First-principles data

| Compound | System | Functional | Remark | Adsorption energy for molecular (undissociated) adsorption, negative if favorable [eV] |
|---|---|---|---|---|
| bare Pt(111) | tetrakis(dimethylamido)hafnium adsorbed on a full inhibitor layer of butylphosphonic acid (bound by BuPO3H2 → PC4H10O3* + ½ H2; 4.8 per nm²), less one molecule per cell,, 1.67 nm² cell | rev-vdW-DF2//r2SCAN+rVV10 | not checked against measurements; the reference layer relaxed to a lower form | -1.19 |
| a-Si₂N₂O surface with 1.7 NH₂ nm⁻², 3.4 OH nm⁻² and 3.4 NH nm⁻² | tetrakis(dimethylamido)hafnium adsorbed on a full inhibitor layer of (dimethylamino)trimethylsilane (bound by SiMe3(NMe2) + H* → SiC3H9* + C2H7N; 2.5 per nm²), less one molecule per cell,, 1.18 nm² cell | rev-vdW-DF2//r2SCAN+rVV10 | not checked against measurements; one patch of a glass that a learned potential made; the slab has a lower form | -0.75 |
| bare Cu(110) slab | bis(ethylcyclopentadienyl)ruthenium adsorbed on a full inhibitor layer of (dimethylamino)trimethylsilane (bound by SiMe3(NMe2) → SiC5H14N* + ½ H2; 1.9 per nm²), 1.08 nm² cell | r2SCAN+rVV10 | not checked against measurements | -0.84 |
| bare Ru(0001) slab | bis(ethylcyclopentadienyl)ruthenium adsorbed on a full inhibitor layer of phenylphosphonic acid (bound by PhPO3H2 → PC6H6O3* + ½ H2; 1.9 per nm²), less one molecule per cell,, 1.57 nm² cell | optB88-vdW//r2SCAN+rVV10 | not checked against measurements | -1.30 |
| bare TiN(100) | RuO4 adsorbed on a full inhibitor layer of hexanethiol (bound by HexSH → C6H13S* + ½ H2; 5.6 per nm²), 1.78 nm² cell | optB88-vdW//r2SCAN+rVV10 | not checked against measurements | -0.59 |
| hydroxylated (0001) face of hexagonal wurtzite ZnO with OH in bridging positions at 5.6 groups per nm² | tricarbonyl(trimethylenemethane)ruthenium adsorbed on a full inhibitor layer of (dimethylamino)trimethylsilane (bound by SiMe3(NMe2) + H* → SiC3H9* + C2H7N; 2.8 per nm²), 1.44 nm² cell | r2SCAN+rVV10 | not checked against measurements; the polar slab has an unscreened field | -0.38 |
| amorphous SiO₂ with 4.1 OH/nm² | H2 adsorbed on a full inhibitor layer of dichlorodimethylsilane (bound by SiMe2Cl2 + H* → SiC2H6Cl* + HCl; 2.8 per nm²), 1.45 nm² cell | rev-vdW-DF2//r2SCAN+rVV10 | r2SCAN+rVV10 missed its lab check on layers' densities and losses; one patch of a glass that a learned potential made; the slab has a lower form | -0.08 |
| hydroxylated hexagonal La₂O₃(0001) (10.0 OH/nm²) | tricarbonyl(trimethylenemethane)ruthenium adsorbed on a full inhibitor layer of aniline (bound by aniline + OH* → C6H6N* + H2O; 3.3 per nm²), less one molecule per cell,, 1.20 nm² cell | ωB97M-V//r2SCAN+rVV10 | not checked against measurements; the slab has a lower form; the surface has many forms, and lower ones may exist | -0.92 |